DFT results

crystal & space group & system & theory & remark & ΔE$_{sub}$ [eV] \\
\hline
Y3Al4Ge2 & P31m & Sb substituting for Ge, 1 in 6 & r2SCAN+SOC & doubtful: it includes the strain energy of another functional's geometry & 0.3 \\
Hf$_3$Si$_2$ & P4/mbm & Mg$_{\mathrm{Hf}}$ (4-fold site), 1 out of 24 & r²SCAN & - & 1.2 \\
Co$_2$P$_2$Ta & P$\bar{3}$m1 & As$_{\mathrm{P}}$, 1 out of 12 & r²SCAN & - & 1.3 \\
NbRh2Pd & P4/mmm & Au substituting for Pd, 1 in 8 & HSE & doubtful: it includes the strain energy of another functional's geometry & 0.5 \\
MgLa2Zn3Al4 & C222 & Ga substituting for Al (site 1 of 3), 1 in 12 & GGA-PBEsol & - & -0.1 \\
Mg$_7$Sb & P$\bar{6}$m2 & In$_{\mathrm{Mg}}$ (site 2 of 3), 1 out of 42 & mBEEF & doubtful: it includes the strain energy of another functional's geometry & -0.3 \\
AsAuZr$_4$ & P4/mcc & Nb$_{\mathrm{Zr}}$, 1 out of 16 & GAM & doubtful: it includes the strain energy of another functional's geometry & 0.7 \\
delafossite CuInO$_2$ & R$\bar{3}$m & Pd$_{\mathrm{In}}$, 1 out of 7 & HSE & doubtful: it includes the strain energy of another functional's geometry & 3.8 \\